Simulation summary

Formula; Symmetry; Method; CBM effective mass [m₀]
Li2CdSiSe4; I-42m, tetragonal; HSE06; 0.21